DFT results

At the DFT-HSE06 level, Cs<sub>2</sub>AgRhF<sub>6</sub> (Fm-3m) shows a lattice constant a of 8.954 Å, a density of 5.465 g/cm³, a mean distance to the nearest neighbour of 2.277 Å and a shortest distance between two atoms of 1.990 Å.

According to r²SCAN+SOC, an Ag substitutional on Os in Os<sub>2</sub>B<sub>3</sub> (P6<sub>3</sub>/mmc) (1 in 16) has a density of states within about 0.4 eV of the Fermi level of 0.182 states/eV per atom.

At the HISS+SOC level, Sr<sub>2</sub>RhAuC (P4/mmm) shows a volume of 23.1 Å³ per atom.

According to DFT (LDA), Al(001) (P4<sub>1</sub>32) (6.9 Å film) (remark: doubtful: it includes the strain energy of another functional's geometry) has a surface energy of 1.03 J/m². In the lab, Al (Fm-3m) shows a mean surface energy of 1.14 J/m² (at 23-32% of melting temperature, possibly oxidized surface, void annealing).

At the r²SCAN+D3(BJ)-ATM+SOC level, HfPdAgAl(110) (F-43m) (9.1 Å film) (remark: doubtful: it includes the strain energy of another functional's geometry) shows a surface energy of 1.70 J/m².

At the DFT-PBEsol level, Ge<sub>3</sub>Se<sub>2</sub>Te(010) (P2<sub>1</sub>/m) (4.0 Å film) shows an ionization potential of 5.10 eV.

According to PET-OMat-S (machine-learned potential), RuPt(10-11) (R-3m) (7.0 Å film) has a surface energy of 2.37 J/m².

At the TM level, Sb substituting for Ge in SrMg2Zn2Ge2 (R-3m) (1 in 8) shows a density of states within about 0.4 eV of the Fermi level of 0.279 states/eV per atom.

At the DFT (LDA) level, Hf2V3Co (R-3m) shows a density of states within about 0.4 eV of the Fermi level of 1.088 states/eV per atom.

At the DFT (LDA) level, a neutral Sb vacancy (next to 1 Al and 3 In) in In<sub>5</sub>Al<sub>2</sub>As<sub>4</sub>Sb<sub>3</sub> (Cm) (28-atom cell, from the pure elements) (remark: doubtful: it includes the strain energy of another functional's geometry) shows a formation energy of 2.70 eV.

At the MACE-MPA-0 (machine-learned potential) level, Ni<sub>12</sub>ZnGe<sub>3</sub> (Im-3m) shows a transverse speed of sound in a polycrystal of 2.920 km/s and an elastic Debye temperature of 432.2 K.

At the PET-MAD-S 1.6 (machine-learned potential) level, Ag<sub>4</sub>Cu<sub>3</sub> (I4/mmm) shows a formation energy of 0.05 eV per atom.

According to MS-B86bl, a Te substitutional on Se (site 1 of 3) in Cu<sub>3</sub>SbSe<sub>4</sub> (Pmn2<sub>1</sub>) (1 in 16) has a density of states within about 0.4 eV of the Fermi level of 0.358 states/eV per atom.

According to DFT-HSE06, a slab cut parallel to the (0001) plane of Pt<sub>2</sub>In<sub>3</sub> (about 11 Å thick, with Sn for the outermost In) has a calculated band gap of 0.00 eV.

At the r²SCAN+SOC level, the (101) surface of Zr4AuAs (P4/mcc) (4.2 Å film) shows a work function of 3.67 eV.

According to DFT (LDA), a P substitutional on O (site 1 of 3) in YIrO<sub>5</sub> (C2/c) (1 in 20) (remark: doubtful: it includes the strain energy of another functional's geometry) has a substitution energy of 1.90 eV.

At the DFT-HSE06 level, ZnAlPS(11-20) (R3m) (17.2 Å film) shows an electron affinity of 3.65 eV.

According to DFT-HSE06, Zr substituting for Fe in L12 Ni3Fe (Pm-3m) (1 in 8) has a density of states within about 0.4 eV of the Fermi level of 0.223 states/eV per atom, a spin polarisation near the Fermi level of -8.08 %, a net spin moment of the cell of 39.2 μB and a largest spin moment on one atom of 3.559 μB.

According to DFT-r2SCAN, RbAuC2 (P4/mmm) has a lattice constant a of 4.493 Å and a lattice constant c of 5.192 Å.

At the HSEsol level, Ba<sub>3</sub>CuIn(110) (C2/m) (8.4 Å film) shows a calculated band gap of 0.00 eV.

At the DFT-r2SCAN level, Li<sub>2</sub>CoGeS<sub>4</sub> (Pc) shows a largest spin moment on one atom of 2.405 μB.

At the DFT-HSE06 level, the (101) surface of BaAg4Zn4 (I4/m) (8.1 Å film) shows a density of states within about 0.2 eV of the Fermi level of 0.334 states/eV per atom.

At the DFT-HSE06 level, a neutral S-on-Se antisite in MgZn2S2Se (Cm) (36-atom cell) shows a calculated widest gap near the Fermi level of 3.260 eV and a calculated gap between filled and empty levels of 3.260 eV.

At the r²SCAN+D3(BJ) level, a neutral Pd-on-Rh antisite (next to 4 Pd, 6 Rh and 2 Ru) in RuRh5Pd2 (I4/mmm) (32-atom cell, from the pure elements) shows a formation energy of 0.09 eV.